Calculated properties

formula  symmetry  functional  remark  formation energy [eV/atom]
EuTiO3Cl  C2/m  HSE06  doubtful: it includes the strain energy of another functional's geometry  -3.00
LaCoC2 (lanthanum cobalt carbide)  Amm2, orthorhombic  r²SCAN  -  -0.35